First-principles data

Calculations on the reaction GaI* + F* + HI(g) → GaI2* + HF(g) at the added Ga atom (originally bonded to 6 F) on (011̄2) surface of GaF₃ with one extra GaF₃ unit (2.01 nm² surface cell) with r2SCAN+rVV10 (remark: not checked against measurements) yield a reaction energy of the ligand's uptake of -0.33 eV.

With r²SCAN, we obtain for NbN [Fm-3m] (in compression along [100], other stresses relaxed) (remark: in r2SCAN the structure is unstable, or nearly so, even before it's strained) a distance between the Nb-N neighbours that the load stretches most (at 26.5% compressive strain) of 2.648 Å, a distance between the Nb-N neighbours that the load stretches most (at 27% compressive strain) of 2.696 Å and a distance between the Nb-N neighbours that the load stretches most (at 28% compressive strain) of 2.731 Å.

With PBEsol ΔSCF on r2SCAN geometries, we obtain for the Y–Zn complex (Y(Al)–Zn(Al)) in α-Al₂O₃ [No. 167] (charge -1, atom: O with 2 Al at 1.75 to 1.83 Å, 1 Y at 2.04 Å and 1 Zn at 2.18 Å, 2.0 Å from the defect) (remark: such values missed their lab check) a core-level O 1s binding-energy shift (relative to the perfect crystal) of -1.32 eV.

With PBEsol on HSE06 geometries, we obtain for the Mg–Ta complex (Mg(Hf)–Ta(Hf)) in m-HfO₂ (charge -2, spin 1/2, about C1 symmetry, nucleus: Hf with 7 O at 2.05 to 2.24 Å, 3.43 Å from the atom with the most spin) (remark: hardly checked against measurements for such a metal; the isotropic part lacks core polarization) an isotropic ¹⁷⁷Hf hyperfine coupling a of 25.3 MHz and an axial ¹⁷⁷Hf hyperfine coupling b (A∥ = a + 2b) of -0.41 MHz.